Within HSE06-D3(BJ)//r2SCAN+rVV10, the reaction Ge2H6(g) → GeH3* + GeH3* (dissociative adsorption; GeH3 goes to the Ge atom and GeH3 to the P atom) at the two atoms of one dimer (bare Ge and bare P) on otherwise H-covered Ge(001)-2×1 (2.56 nm² cell) (remark: not checked against measurements) is found to have an adsorption energy before reaction (negative if bound) of -0.52 eV and a reaction energy (from the separated reactants to the product) of -0.84 eV.
The ligand transfer F* + Ga(NMe2)3 → NMe2* + GaF(NMe2)2, which hands NMe2 to a top Al atom (originally bonded to 2 O and 2 F) on α-Al2O3(0001) slab with a fluorinated surface holding 10.2 F per nm² (1.37 nm² surface cell) was studied in RPBE//r2SCAN+rVV10 (remark: not checked against measurements; the starting site has a lower form), where its adsorption energy before reaction (negative if bound) equals -0.13 eV, its reaction energy (from the separated reactants to the separated products) equals 0.17 eV, its reaction energy (from the separated reactants to the adsorbed products, before desorption) equals -0.21 eV and its desorption energy of the gaseous product equals 0.38 eV.
The reaction Ti(OiPr)4 → Ti(OiPr)3* + OiPr* (dissociative adsorption) on clean TiO2 anatase (101) (1.16 nm² surface cell) was studied in r2SCAN+rVV10 (remark: not checked against measurements), where its adsorption energy before reaction (negative if bound) equals -2.59 eV, its reaction energy (from the separated reactants to the product) equals -2.74 eV and its reaction energy (from the separated reactants to the product, at the best site found) equals -3.11 eV.
The ligand transfer Cl* + Al(CH3)3 → CH3* + AlCl(CH3)2, which hands CH3 to a top La atom (originally bonded to 8 Cl) on (10-10)-oriented LaCl3 surface (1.96 nm² surface cell) was studied in ωB97M-V//r2SCAN+rVV10 (remark: not checked against measurements), where its adsorption energy before reaction (negative if bound) equals -1.05 eV, its reaction energy (from the separated reactants to the separated products) equals 1.04 eV, its reaction energy (from the separated reactants to the adsorbed products, before desorption) equals 0.44 eV and its desorption energy of the gaseous product equals 0.60 eV.
Within rev-vdW-DF2//r2SCAN+rVV10, the reaction AsH2C(CH3)3(g) + Cl* → AsHC(CH3)3* + HCl(g) (exchange with a surface group; the molecule's H atom bonds to the surface group's Cl atom, and the rest of the molecule stays on the surface) at a surface In atom on otherwise clean InAs(110) surface (H on an adjacent As, 1.57 nm² surface cell) (remark: not checked against measurements) is found to have an adsorption energy before reaction (negative if bound) of -0.90 eV and a reaction energy (from the separated reactants to the separated products) of 0.64 eV.
The reaction O-SiHMe2* + O3 → O-SiHMe(OOOMe)* (oxidant's insertion; following O-H* + SiH2Me2 → O-SiHMe2* + H2; the grafted Si is bonded to one O of the surface) on silanol-terminated SiO2(101) in the α-cristobalite structure, α_OH = 4.9 OH/nm² (single silanols only) (1.63 nm² surface cell) was studied in rev-vdW-DF2//r2SCAN+rVV10 (remark: not checked against measurements), where its adsorption energy before reaction (negative if bound) equals -0.30 eV and its reaction energy (from the separated reactants to the product, at the best site found) equals -2.89 eV.
The reaction N-H* + HfI4 → N-HfI3* + HI (first ligand exchange) on β-Si3N4(0001) substrate with reactive-site densities of 6.0 NH2/nm² and 6.0 NH/nm² (1.50 nm² surface cell) was studied in HSE06-D3(BJ)//r2SCAN+rVV10 (remark: not checked against measurements), where its adsorption energy before reaction (negative if bound) equals -1.68 eV.
The ligand transfer F* + CCl4 → Cl* + CFCl3, which hands Cl to a top Al atom (originally bonded to 4 F and 2 O) on amorphous AlOF (1.39 nm² cell) was studied in rev-vdW-DF2//r2SCAN+rVV10 (remark: not checked against measurements; one site of one small amorphous model; the starting site has a lower form), where its adsorption energy before reaction (negative if bound) equals -0.44 eV, its reaction energy (from the separated reactants to the separated products) equals 0.16 eV and its reaction energy (from the separated reactants to the adsorbed products, before desorption) equals 0.73 eV.
The ligand transfer F* + AlCl(CH3)2 → Cl* + AlF(CH3)2, which hands Cl to a top Al atom (originally bonded to 5 F; already with 1 Cl in place of as many F) on α-AlF3(01-12), 5c site (1.92 nm² surface cell) was studied in ωB97M-V//r2SCAN+rVV10 (remark: not checked against measurements; other bonds change too), where its adsorption energy before reaction (negative if bound) equals -1.85 eV.
The ligand transfer O* + MoF6 → O-MoF5* + F*, which hands F to a top Hf atom (originally bonded to 5 O) on bare amorphous HfO2 (1.19 nm² cell) was studied in rev-vdW-DF2//r2SCAN+rVV10 (remark: not checked against measurements; one patch of a glass that a learned potential made), where its adsorption energy before reaction (negative if bound) equals -2.38 eV, its reaction energy (from the separated reactants to the product) equals -2.86 eV and its reaction energy (from the separated reactants to the product, at the best site found) equals -3.02 eV.
The reaction O-SnMe3* + H2O → O-SnMe2(OH)* + CH4 (co-reactant's ligand exchange; following O-H* + SnMe4 → O-SnMe3* + CH4; the grafted Sn is bonded to one O of the surface) on hydroxylated cubic bixbyite In2O3(111) with 3.4 bridging OH groups per nm² (1.78 nm² surface cell) was studied in HSE06-D3(BJ)//r2SCAN+rVV10 (remark: not checked against measurements), where its adsorption energy before reaction (negative if bound) equals -1.00 eV, its reaction energy (from the separated reactants to the separated products) equals -0.60 eV, its reaction energy (from the separated reactants to the separated products, at the best site found) equals -0.98 eV, its reaction energy (from the separated reactants to the adsorbed products, before desorption) equals -0.91 eV and its desorption energy of the gaseous product equals 0.31 eV.
The reaction SnH4(g) → SnH3* + H* (dissociative adsorption) at the two atoms of the upper terrace's last dimer (bare Si and bare Si) on clean Si(001)-2x1, rebonded SB-stepped (4.73 nm² surface cell) was studied in HSE06-D3(BJ)//r2SCAN+rVV10 (remark: not checked against measurements; a structure isn't fully relaxed; the steps were kept buckled, though a level form with spins is lower in some methods; the surface has already gained unpaired spins), where its adsorption energy before reaction (negative if bound) equals -0.65 eV.